DFT results

[PBEsol+DMFT] VIrGa intermetallic, (10-10) slab, around 12 Å in thickness, indices relative to the ordered structure's axes, outermost Ga exchanged for Al: largest lasting magnetic moment of any d shell in the paramagnetic regime = 0.945 μB, maximum equal-time d-shell moment = 2.144 μB, quasiparticle mass renormalization = 1.483
[PET-OMat-S (machine-learned potential)] La2BiS (lanthanum bismuth sulfide) in R-3m: bulk modulus K = 60 GPa
[WC] RhIn2S4 (rhodium indium sulfide) in Imma, neutral In vacancy (V_In) (4-fold site), 28-atom host supercell, chemical potentials taken from the elemental phases (remark: doubtful: it includes the strain energy of another functional's geometry): ΔEf = 0.94 eV
[BLYP] La2Ir4InGa3 intermetallic in P-4m2: DOS near EF (about ±0.4 eV) = 0.522 states/eV per atom, polycrystalline shear modulus in the Voigt-Reuss-Hill approximation = 20.22 GPa, Hill Young's modulus EH = 57.15 GPa, elastic constant C11 = 150.2 GPa, elastic constant C12 = 81.27 GPa, elastic constant C13 = 92.84 GPa
[HSE] HfTi3Mo4C8 (hafnium titanium molybdenum carbide) in P-1, N-on-C substitution (N_C) (site 2 of 3), 1 of 24 replaced (remark: doubtful: the cell isn't fully relaxed): substitutional energy = -1.45 eV
[GGA-PBEsol] RbCrI3 (rubidium chromium iodide) in P-1, neutral Cr vacancy (V_Cr) (site 2 of 2), 30-atom host supercell, chemical potentials taken from the elemental phases: ΔEf = -1.00 eV
[HSE] 4H-Ge, substitutional Zn dopant (Zn_Ge) (site 2 of 2), 1 of 32 replaced: calculated ε(lowest unoccupied) − ε(highest occupied) = 0.000 eV
[r²SCAN] MnCoSn4 intermetallic, (100) slab, thickness: approx. 10 Å: calculated electronic band gap = 0.00 eV
[r²SCAN] CeNi9Si2 (cerium nickel silicide) in I4_1/amd, Co-on-Ni substitution (Co_Ni) (12-fold site), 1 of 18 replaced: substitutional energy = 0.48 eV
[r²SCAN] CaCuSn in P-62m, (10-10) surface, 6.4 Å film: γ_surf = 0.96 J/m2
[MVS] RuAsSe in P21/c, (100) surface, 11.2 Å film: EA = 4.95 eV
[GGA-PBEsol] CaFe2SiP in I4mm: DOS near EF (about ±0.4 eV) = 0.783 states/eV per atom
[r²SCAN-L] MgSiO3 post-perovskite in Cmcm, Cr substituting for Si, 16.7% Cr: total spin magnetic moment of the cell = 2 μB, highest spin moment of any atom = 1.957 μB
[PET-MAD-S 1.6 (machine-learned potential)] BaPdCuSb2 (barium palladium copper antimonide) in P4/nmm: volume per atom = 24.1 Å3/atom
[HSE] Mg2ScZn intermetallic in P4mm, neutral Mg on the Zn site (Mg_Zn), 32-atom host supercell, chemical potentials taken from the elemental phases (remark: doubtful: it includes the strain energy of another functional's geometry): ΔEf = 0.65 eV
[GAM] ZrCoGa2 intermetallic in Cmcm, (001) slab, 9.5 Å thin film: DOS near EF (about ±0.2 eV) = 0.588 states/eV per atom